Computed values

Q: What does hybrid DFT (HSE06) give for monoclinic lithium metatitanate?
A: The calculated smallest direct band-gap energy Eg,dir is 5.04 eV, the ρ is 3.46 g/cc and the signed distance to the hull of all other phases (positive above) is -49 meV atom⁻¹.
When it is measured, the density is 3418 kg/m³.

Q: What does DFT (r2SCAN) give for CuO48P16Sn3Zn4 (P1)?
A: The calculated bandgap is 0.63 eV.

Task: estimate the hybrid DFT (HSE06) result for AlGaS3 (Pnma).
Answer: average volume per atom 21.0 Å3/atom

Task: estimate the evGW0 result for K2NiF4-type rubidium tetrafluorozincate.
Answer: calculated bandgap 9.16 eV

Q: What does G0W0 with the Bethe-Salpeter equation (from r²SCAN) give for Cd2Cl6Sr (Pbcn)?
A: The calculated optical bandgap at the G0W0/BSE level is 5.25 eV, the G0W0-BSE energy of the first direct exciton is 5.25 eV and the calculated exciton binding energy included in the optical gap is 0.48 eV.

Q: What does an optimally tuned hybrid give for lime (calcium oxide)?
A: The calculated bandgap is 6.37 eV.
Experiment gives it a band gap of 7.09 eV (rock-salt).

Q: What does r²SCAN+rVV10 give for BF7Sn2(201) (Pnma)?
A: The surface energy per unit area is 0.20 J m⁻².

Task: estimate the DFT (PBEsol) result for La3Si(111) (Pnma).
Answer: vacuum work function 2.64 eV

Q: What does hybrid DFT (HSE06) give for Cd15O16Sr (Im-3m)?
A: The ΔHf is -1.14 eV per atom.

Q: What does r²SCAN+rVV10 give for Cu3VSe4 (P-43m)?
A: The ρ is 5.47 g/cc and the E_coh is 4.07 eV per atom.

Q: What does DFT (r2SCAN) give for Ga4Gd2RuSn2 (I4/mmm)?
A: The compression modulus is 79 GPa.

Task: estimate the DFT (r2SCAN) result for Hf2MoPd (P4/mmm).
Answer: ΔHf -0.45 eV per atom